Simulation summary

Crystal; Theory; Shortest distance to an Ni atom at the transition state of the lowest-barrier hop [Å]; Elevation above the unadsorbed surface's outermost atom at the activated state of the easiest hop [Å]; Atoms-in-molecules (AIM) charge at the saddle point of the minimum-barrier hop [e]; Adatom local spin magnetic moment, magnitude, by Hirshfeld analysis at the saddle of the minimum-barrier hop [μB]
a single Na adatom on Ni(111); RPBE; 2.82; 2.49; 0.80; 0.03